Calculated properties

Mg₂BeCdS₄ (R3m, no. 160), Cd-site Mn (Mn_Cd) (site 1 of 2), 1 in every 6 substituted | r2SCAN+rVV10 (remark: doubtful: it includes the strain energy of another functional's geometry) | substitution energy E_sub -0.80 eV
Ba₂Sr₄TiO₈ (I4/mmm, no. 139) | hybrid DFT (HSE06) | CBM effective mass 0.59 m₀
CdZn₃Se₂Te₂ (Cm, no. 8) | DFT (r2SCAN) | volume per atom 27.1 Å³/atom
V₅Cr₄ (I4/mmm, no. 139), (1 1 0) face, 6.1 Å thin film | mBEEF (remark: doubtful: it includes the strain energy of another functional's geometry) | surface formation energy 2.99 J/m2
Mg4YPt2 (P42/mnm), neutral Mg-on-Y antisite, 28-atom cell | r2SCAN+SOC | D(E) averaged from about 0.4 eV below to about 0.4 eV above EF 0.435 states/eV per atom
NpS₂ (P4/nmm, no. 129) | r2SCAN-L | magnetic moment per atom 1.20 μB per atom
Ga2Al5P5As2 (Cm), neutral As-on-Al antisite (site 2 of 5), 28-atom cell | MN12-SX | theoretical max. energy gap near EF 0.682 eV | theoretical E_gap (HOMO-LUMO) 0.568 eV
Li₄SnPbS₄Se₂ (Cm, no. 8) | DFT (PBEsol) | mh* (harmonic average over directions) 0.727 m₀ | mixing energy relative to Li₂SnS₂Se and Li₂PbS₂Se in the Cmc21 structure -0.196 meV/atom
PtNi₄Cu₄ (I4/mmm, no. 139) | MACE-MPA-0 (machine-learned potential) (remark: without LO-TO splitting) | highest-frequency Γ mode without LO–TO splitting 237 cm-1
In₄GaP₄As (I4̄m2, no. 119) | PET-MAD-S 1.6 (machine-learned potential) | frequency of the lowest Γ-point optical mode (negative values denote imaginary frequencies) 49.54 cm-1
In₄Se₃S (P2/m, no. 10), free-standing 2D crystal, 2-layer slab | vdW-DF2 (remark: doubtful) | mh* (harmonic average over directions) 2.795 m₀
Cs₂TeO₃ (P3, no. 143), Te-site Bi (Bi_Te), 1 in every 6 substituted | DFT (r2SCAN) | total spin moment per cell 1 Bohr magnetons | maximum spin magnetic moment on a single atom 0.236 Bohr magnetons
La₃FeC₃ (Cmcm, no. 63), (1 1 0) face, 13.4 Å thin film | hybrid DFT (HSE06) | D(E) averaged from about 0.2 eV below to about 0.2 eV above EF 0.231 states/eV per atom | spin polarization near the Fermi level 28.09 % | maximum spin magnetic moment on a single atom 1.825 Bohr magnetons
Mo₆Ni₇ (R3̄m, no. 166), (101̄1) face, 4.0 Å thin film | DFT (r2SCAN) | average nearest-neighbor distance 2.361 Å | separation of the film's two opposite outermost atomic planes 3.182 Å | shortest interatomic distance 2.239 Å
Zn3S2Se (P3m1), Cl substituting for Se, 1 in 4 | DFT (LDA) (remark: doubtful: it includes the strain energy of another functional's geometry) | substitution energy E_sub 1.16 eV
Ga₅AlP₄Sb₂ (Pmm2, no. 25) | vdW-DF3-opt2 | theoretical max. energy gap near EF 0.289 eV | theoretical E_gap (HOMO-LUMO) 0.289 eV
Sc2FeCo3, (10-10) film, about 8 Å thick (on the ordered crystal's own axes), with Zr for the outermost Sc | AM05 | D(E) averaged from about 0.2 eV below to about 0.2 eV above EF 1.291 states/eV per atom | spin polarization near the Fermi level -37.96 % | maximum spin magnetic moment on a single atom 1.898 Bohr magnetons
Ti₂NbRh₃ (P4/mmm, no. 123), (1 1 0) face, 6.2 Å thin film | HSEsol+SOC | theoretical band gap 0.00 eV
AlB2-type CrB₂, Cr-site Al (Al_Cr), 25% Al-doped | PBEsol+DMFT | largest long-lived d-shell local moment in the paramagnetic state 1.056 Bohr magnetons | largest unscreened (instantaneous) d-shell local moment 2.147 Bohr magnetons
CsUAuTe₃ (Cmcm, no. 63), (1 1 0) face, 4.2 Å thin film | DFT (LDA) | magnetic moment per atom 0.33 μB per atom
In3Ga4P5As2 (Cm), neutral F interstitial, 42-atom cell | DFT (r2SCAN) | maximum host-atom displacement Δr_max 0.293 Å
Hf₂WIrO₈ (Cmm2, no. 35), neutral Hf vacancy (V_Hf) (site 1 of 2), 24-site supercell | DFT (r2SCAN) | D(E) averaged from about 0.4 eV below to about 0.4 eV above EF 0.370 states/eV per atom
CsSiP₂O₇F (P2₁, no. 4), P-site Sn (Sn_P) (site 2 of 2), 1 in every 8 substituted | DFT (r2SCAN) | substitution energy E_sub 6.64 eV
SnGe₄S₂Te₃ (Cm, no. 8) | LAK | theoretical max. energy gap near EF 0.575 eV | theoretical E_gap (HOMO-LUMO) 0.575 eV